First-principles data

LAK predicts that monoclinic silver carbonate (uniaxially strained by -1.5% along [100]) (remark: doubtful) has a directionally averaged hole effective mass (harmonic mean) of 1.276 m0. rVV10 gives C5H3BrN2O2 [P1] (at a pressure of 4 GPa) (remark: doubtful) a directionally averaged hole effective mass (harmonic mean) of 1.571 m0. HSE06+D3 predicts that C7H6P2 [P21] (remark: doubtful) has a directionally averaged hole effective mass (harmonic mean) of 3.333 m0. r2SCAN+D3(BJ) predicts that lithium uranate [Cmmm] has a directionally averaged hole effective mass (harmonic mean) of 2.583 m0. r²SCAN predicts that 2H-InAgO2 [P63/mmc] (remark: doubtful) has a directionally averaged hole effective mass (harmonic mean) of 1.214 m0. HSE06 predicts that α-silver gallium oxide (uniaxially strained by +0.8% along [0001]) (remark: doubtful) has a directionally averaged hole effective mass (harmonic mean) of 0.694 m0. mBEEF gives K2SrCd2Te4 [C2/m] (remark: doubtful) a directionally averaged hole effective mass (harmonic mean) of 0.763 m0. SCAN gives C10H10O4S2 [P-1] (at a pressure of 8 GPa) a directionally averaged hole effective mass (harmonic mean) of 1.012 m0. r2SCAN+rVV10 gives PbSiO3 [Pmmn] (on the lattice of PbCO3) a directionally averaged hole effective mass (harmonic mean) of 1.078 m0 and a median optical transition energy of 7.901 eV. r²SCAN predicts that SnSiGeO6 [P1] has a directionally averaged hole effective mass (harmonic mean) of 3.800 m0. rVV10 gives C10H18Br2N4S2Sn [P-1] (remark: doubtful: the cell's symmetry or starting geometry may have kept it from a lower structure) a directionally averaged hole effective mass (harmonic mean) of 4.265 m0. r2SCAN+D3(BJ) gives C6FI2N3O6 [C2] a directionally averaged hole effective mass (harmonic mean) of 4.038 m0. r2SCAN+D3(BJ)-ATM gives C6H6Br2N2O [P-1] (remark: doubtful) a directionally averaged hole effective mass (harmonic mean) of 3.862 m0. HSE06 gives KLiPb2S3 [Cm] (remark: doubtful) a directionally averaged hole effective mass (harmonic mean) of 2.463 m0. r2SCAN+rVV10 gives montroydite (mercuric oxide) [Pnma] (remark: doubtful) a directionally averaged hole effective mass (harmonic mean) of 1.218 m0. r²SCAN gives BaAl2TiO6 [P4/mmm] (with the lattice vectors of BaAl2HfO6) a directionally averaged hole effective mass (harmonic mean) of 1.895 m0.